Computed values

At the HSE06 level, C7H8Br2Pd (Pnma) shows a calculated band gap E_g of 3.11 eV.
At the HSE06 level, RbCdAsCl6 (P312) shows a calculated band gap E_g of 4.47 eV.
At the r²SCAN level, La2YAg (I4/mmm) shows a calculated band gap E_g of 0.00 eV.
According to HSE06, LiSr3MoO6 (C2/c) has a calculated band gap E_g of 1.51 eV.
At the GW (G0W0@r2SCAN) level, La4Bi2O9 (P1) shows a calculated band gap E_g of 4.15 eV.
According to r2SCAN+rVV10, AgIn2Po3At (Cm) has a calculated band gap E_g of 0.11 eV.
According to r²SCAN, Li2CaCdCl6 (R3) has a calculated band gap E_g of 4.97 eV.
According to HSE06, LaMg2CrH8 (P-3m1) has a calculated band gap E_g of 1.15 eV.